Simulation summary

acid-assisted Si–H hydrolysis of SiF3-H in water (acid: H3O⁺), 3 additional explicit water molecules, 1 M etchant, associative pathway, not the lowest path found; LC-ωPBE-D3(BJ)/SMD//B3LYP-D4 (remark: this method missed its lab check; probably too high, as the hydronium must stay beside the bond); free energy of activation ΔG_act (25 °C, max. rise from reactants or any prior minimum) 105.8 kJ/mol
silicon nitride wet-etch step in which water, aided by H3PO4, cleaves the Si-N bond of the model cluster Si(NHSiH3)(OH)2-NHSiH3 in aqueous solution, associative pathway, 3 additional explicit waters, etchant concentration 1 mol/L; ωB97M-V/C-PCM//B3LYP-D4 (remark: this method missed its lab check; another of the molecules may react from a side branch more easily; ωB97M-V's Si-N barriers are far below those from measured etch rates); free energy of activation ΔG_act (25 °C, max. rise from reactants or any prior minimum) 55.9 kJ/mol
HF attack on a Ge(OH)3-OGe(OH)3 cluster representing GeO2 with Ge–O bond rupture in aqueous medium, microsolvated with 1 extra H2O, 1 mol·L⁻¹ etchant, associative (via adduct); ωB97M-V/SMD//B3LYP-D4 (remark: this method missed its lab check); free energy of activation ΔG_act (25 °C, max. rise from reactants or any prior minimum) 35.3 kJ/mol; decadic logarithm of the Eyring–Polanyi rate per bond in s⁻¹ at 25 °C with etchant at 1 mol dm⁻³ 6.6; per-bond log_10(k_TST/L mol⁻¹ s⁻¹) at 25 °C in the dilute limit 6.6
HCl attack on an AlCl2(H2O)-SbH2 cluster representing AlSb with Al–Sb bond rupture in aqueous medium, 3 more waters included explicitly, 1 mol dm⁻³ etchant with its components already associated, proceeds directly with no adduct; r2SCAN-D4/SMD//B3LYP-D4 (remark: this method missed its lab check; the metal has fewer neighbors than in many solids, so may react far more easily than its film; the metal may hold too few waters; ωB97M-V's barriers on metals are below measured ones); free energy of activation ΔG_act (25 °C, max. rise from reactants or any prior minimum) 62.6 kJ/mol; decadic logarithm of the Eyring–Polanyi rate per bond in s⁻¹ at 25 °C with the pre-formed etchant complex at 1 mol dm⁻³ 1.8
Cd–Te oxidation by H2O2(aq) in CdTe modeled as the Cd(OH)(H2O)2-TeH cluster, 3 further explicit waters, etchant at 1 mol/L, a second alternative to the lowest path found, multistep oxidation; r2SCAN-D4/SMD//B3LYP-D4 (remark: this method missed its lab check; rough, as a constrained structure stands in for a saddle; the metal has fewer neighbors than in many solids, so may react far more easily than its film; the metal may hold too few waters; ωB97M-V's barriers on metals are below measured ones); free energy of activation ΔG_act (25 °C, max. rise from reactants or any prior minimum) 49.8 kJ/mol
Si-N bond-breaking reaction in wet etching of silicon nitride by aqueous F⁻ (cluster model Si(NH2)3-NH2), no explicit water beyond the model, etchant concentration 1 mol·L⁻¹, associative mechanism; DLPNO-CCSD(T)/CBS//B3LYP-D4 plus ωB97M-V/SMD solvation (remark: this method missed its lab check; with so few waters the barrier may be far off; ωB97M-V's Si-N barriers are far below those from measured etch rates); free energy of activation ΔG_act (25 °C, max. rise from reactants or any prior minimum) 95.9 kJ/mol; decadic logarithm of the Eyring–Polanyi rate per bond in s⁻¹ at 25 °C with etchant at 1 mol dm⁻³ -4.0
HF attack on a GeH2(OH)-SeGeH3 cluster representing GeSe with Ge–Se bond rupture in aqueous medium, associative pathway, 3 additional explicit waters, etchant concentration 1 mol/L; ωB97M-V/C-PCM//B3LYP-D4 (remark: this method missed its lab check); free energy of activation ΔG_act (25 °C, max. rise from reactants or any prior minimum) 76.4 kJ/mol; decadic logarithm of the Eyring–Polanyi rate per bond in s⁻¹ at 25 °C with etchant at 1 mol dm⁻³ -0.6
the aqueous cleavage of the Si-O bond of Si(OSiH3)3-OH (a cluster model of SiO2) by water (helped by F⁻), 3 further explicit waters, etchant at 1 mol/L, an alternative to the lowest path found, associative path; r2SCAN-D4/SMD//B3LYP-D4 (remark: this method missed its lab check); free energy of activation ΔG_act (25 °C, max. rise from reactants or any prior minimum) 63.2 kJ/mol
the aqueous cleavage of the Sn-O bond of Sn(OH)F2-OSn(OH)3 (a cluster model of SnO2) by OH⁻, 3 further explicit waters, etchant at 1 mol/L, hydrolysis; PBE0-D3(BJ)/SMD//B3LYP-D4 (remark: this method missed its lab check; the metal has fewer neighbors than in many solids, so may react far more easily than its film; the metal may hold too few waters; ωB97M-V's barriers on metals are below measured ones; forms with a further bridge, which can be much lower, were left out); free energy of activation ΔG_act (25 °C, max. rise from reactants or any prior minimum) 51.5 kJ/mol; decadic logarithm of the Eyring–Polanyi rate per bond in s⁻¹ at 25 °C with etchant at 1 mol dm⁻³ 3.8
aqueous cleavage of the Si-O bond of Si(OH)2-O in the ring Si(OH)2O(SiH2O) (a cluster model of strained SiO2) by HF2⁻ with NH4⁺, extra explicit H2O: 3, etchant: 1 mol/L, preassociated, mechanism: associative; ωB97M-V/C-PCM//B3LYP-D4 (remark: this method missed its lab check); free energy of activation ΔG_act (25 °C, max. rise from reactants or any prior minimum) 26.2 kJ/mol; decadic logarithm of the Eyring–Polanyi rate per bond in s⁻¹ at 25 °C with the pre-formed etchant complex at 1 mol dm⁻³ 8.2
reaction of HF and H3O⁺ with GeH(OH)2-GeH3 in water breaking the Ge-Ge bond (cluster model of Ge), extra explicit H2O: 3, etchant: 1 mol/L, preassociated, mechanism: associative; r2SCAN-D4/SMD//B3LYP-D4 (remark: this method missed its lab check; ωB97M-V's barriers for Ge and SiGe are far above those from measured etch rates); free energy of activation ΔG_act (25 °C, max. rise from reactants or any prior minimum, even off-path) 153.7 kJ/mol; decadic logarithm of the Eyring–Polanyi rate per bond in s⁻¹ at 25 °C with the pre-formed etchant complex at 1 mol dm⁻³ -14.1
Si–Ge oxidation by H2O2(aq) in SiGe modeled as the SiH2(GeH3)-GeH3 cluster, 1 further explicit water, etchant at 1 mol/L, an alternative to the lowest path found, multistep oxidation; ωB97M-V/SMD//B3LYP-D4 (remark: this method missed its lab check; ωB97M-V's barriers for Ge and SiGe are far above those from measured etch rates); free energy of activation ΔG_act (25 °C, max. rise from reactants or any prior minimum) 144.1 kJ/mol
aqueous cleavage of the Si-N bond of SiCl(OH)2-NHSiH3 (a cluster model of nitride with leftover Cl) by two HF, extra explicit H2O: 3, etchant: 1 mol/L, preassociated, mechanism: associative; ωB97M-V/C-PCM//B3LYP-D4 (remark: this method missed its lab check; ωB97M-V's Si-N barriers are far below those from measured etch rates); free energy of activation ΔG_act (25 °C, max. rise from reactants or any prior minimum) 57.4 kJ/mol; decadic logarithm of the Eyring–Polanyi rate per bond in s⁻¹ at 25 °C with the pre-formed etchant complex at 1 mol dm⁻³ 2.7
breaking of the zinc–oxygen bond by aqueous OH⁻ in the Zn(OH)(H2O)2–OSn(OH)3 cluster model of indium, gallium, zinc or tin oxide (for example IGZO or ITO), 3 additional explicit water molecules, 1 M etchant, hydrolysis; PBE0-D3(BJ)/SMD//B3LYP-D4 (remark: this method missed its lab check; the metal has fewer neighbors than in many solids, so may react far more easily than its film; the metal may hold too few waters; ωB97M-V's barriers on metals are below measured ones; forms with a further bridge, which can be much lower, were left out); free energy of activation ΔG_act (25 °C, max. rise from reactants or any prior minimum) 45.4 kJ/mol; decadic logarithm of the Eyring–Polanyi rate per bond in s⁻¹ at 25 °C with etchant at 1 mol dm⁻³ 4.8
oxidative attack of H2O2 together with HF on the Si–Si bond of the silicon model cluster SiH(SiH3)(OH)-SiH3 in water, one-step oxidation by 1 molar preassociated etchant with 3 added explicit waters; DLPNO-CCSD(T)/CBS//B3LYP-D4 plus ωB97M-V/SMD solvation (remark: this method missed its lab check); free energy of activation ΔG_act (25 °C, max. rise from reactants or any prior minimum) 98.4 kJ/mol; decadic logarithm of the Eyring–Polanyi rate per bond in s⁻¹ at 25 °C with the pre-formed etchant complex at 1 mol dm⁻³ -4.4
the aqueous cleavage of the Si-O bond of Si(OH)2F-OSi(OH)3 (a cluster model of SiO2) by F⁻, no further explicit waters, etchant at 1 mol/L, associative path; ωB97M-V/C-PCM//B3LYP-D4 (remark: this method missed its lab check; with so few waters the barrier may be far off); free energy of activation ΔG_act (25 °C, max. rise from reactants or any prior minimum) 67.4 kJ/mol; decadic logarithm of the Eyring–Polanyi rate per bond in s⁻¹ at 25 °C with etchant at 1 mol dm⁻³ 1.0